According to r2SCAN meta-GGA, an O atom (bonded to 2 In and 2 Zn; 2.84 Å from the defect) at interstitial H (charge -1; as H on metal; nearest metals In at 1.8 Å, In at 1.9 Å, Zn at 2.8 Å, Zn at 3.0 Å and Zn at 3.3 Å) in low-density amorphous InGaZnO4 (5.24 g/cm³) (remark: not checked against measurements; a learned potential made the glass; usually not the lowest form at this charge; includes a lasting rearrangement of the glass; without the cell's charged background, about 0.2 eV higher per unit of positive charge; with the core hole its sign may differ) has an O 1s binding energy shift without final-state effects, relative to the O average in the defect-free film of -0.47 eV and an initial-state oxygen 1s core-electron binding energy minus that of the same atom without the defect of -0.01 eV.